[r2SCAN ΔSCF on r2SCAN+rVV10 geometries] hydroxylated h-La₂O₃(0001) with 10.0 OH nm⁻², C atom (in C7H12HfNO; bonded to H, 2 C and Hf; one of 5 alike) of the adsorbed product of the step O-Hf(C5H5)(NMe2)2* + H2O → O-Hf(C5H5)(NMe2)(OH)* + HNMe2 (earlier: HfCp(NMe2)3 binds at O-H and loses NMe2 as HNMe2), surface coverage 0.83 nm⁻² (remark: not checked against measurements; one of several forms of this termination; the surface is metastable, as it has a lower form; the product may have lower forms): initial-state part of the C 1s shift (relative to C bonded to H, 2 C and Hf in gaseous HfCp(NMe2)3) = -0.73 eV
[r2SCAN ΔSCF on r2SCAN+rVV10 geometries] OH-terminated amorphous HfO₂ (6.7 OH nm⁻²), C atom (bonded to 2 H and 2 F) of intact adsorbed CH2F2, surface coverage 0.84 nm⁻² (remark: not checked against measurements; one small patch, and a learned potential made the glass): C 1s core-level shift in the initial-state approximation, referenced to C with 2 H and 2 F bonded neighbours in gaseous CH₂F₂ = 0.21 eV
[r2SCAN ΔSCF on r2SCAN+rVV10 geometries] clean Si₀.₅Ge₀.₅(100)-p(2×2) with buckled dimers, C atom (bonded to 2 O, and to Ge of the surface) of intact adsorbed CO2, surface coverage 0.82 nm⁻² (remark: not checked against measurements; one random arrangement of the alloy): ΔBE_initial(C 1s) vs. C bonded to 2 O in CO₂(g) = -1.22 eV
[r2SCAN ΔSCF on r2SCAN+rVV10 geometries] clean NiSi(010) (Pnma setting, b the shortest axis), C atom (bonded to 3 H and C; one of 2 alike) of intact adsorbed iPrOH, surface coverage 0.89 nm⁻² (remark: not checked against measurements; the thin slab distorts; the surface is metastable, as it has a lower form): initial-state part of the C 1s shift (relative to C bonded to 3 H and C in gaseous iPrOH, a mean over 2 such atoms, after adding the adsorbate-free surface's work function) = 1.42 eV